When an ultrathin sheet of VMoSe4 is calculated with GGA-PBE, the mean distance to the nearest neighbour is 2.512 Å, the height between the outermost atoms is 3.297 Å, the lattice constant a is 3.314 Å, the lattice constant b is 5.784 Å and the mean distance from the V site to its 6 nearest neighbours is 2.506 Å.

When hexagonal ordered GaSe0.5S0.5 (P6_3mc) ([1-100] axis strained by +2%, remaining dimensions unchanged) is calculated with PBE+D3(BJ), the mean distance to the nearest neighbour is 2.415 Å, the shortest distance from Ga to its first shell of neighbours is 2.377 Å and the longest distance from Ga to its first shell of neighbours is 2.465 Å.